## thermal ALD of Ru on Ru(0001) from Ru(cymene)(chd), then N2H4, doses: 10 Pa for 2 s then 100 Pa for 10 s, with 5 s purges, chd: 1,3-cyclohexadiene, cymene: p-cymene
a mean-field microkinetic model on RPBE//rev-vdW-DF2 (worse than guessing on published processes) results
remark: this model missed its lab check; the model has no sink for the precursor's carbon, so any that stays limits growth; no growth of Ru; that may be false, as this functional puts deposition too far uphill
net Ru atom uptake per ALD cycle at 100 °C: 0.00 atoms/nm²
net Ru atom uptake per ALD cycle at 200 °C: 0.00 atoms/nm²
net Ru atom uptake per ALD cycle at 300 °C: 0.00 atoms/nm²
net Ru atom uptake per ALD cycle at 400 °C: 0.00 atoms/nm²